DFT results

formula	space group	system	theory	result
chalcopyrite magnesium germanium phosphide	-	-	vdW-DF	average volume per atom 23.8 Å³/atom
triclinic In2 O3 S3 Si2	P1, no. 1	-	HSE06	longest Si–X distance (X = first-shell neighbor) 1.646 Å
NaBr3	P-1	-	PET-OMAD-S (machine-learned potential)	softest optical mode frequency at q = 0 (negative if unstable) 22.70 cm-1
LaY5Al4	P4/mmm	-	mBEEF	near-Fermi-level density of states (DOS, window half-width ≈ 0.2 eV) 0.541 states/eV per atom
Ga2AlPSb2	P3m1	+0.75% uniaxial strain along [1-100]	r²SCAN-L	near-Fermi-level density of states (DOS, window half-width ≈ 0.2 eV) 0.035 states/eV per atom
tetragonal Ca4 Ge1 O8 Sr2	I4/mmm, no. 139	-	PBEsol	static dielectric constant 17.0
cubic Al7 Zr1	Fm-3m, no. 225	-	LDA	average volume per atom 16.5 Å³/atom
tetragonal B1 Ba1 Ir2 P1	I4mm, no. 107	-	PBEsol	bulk elastic modulus 109 GPa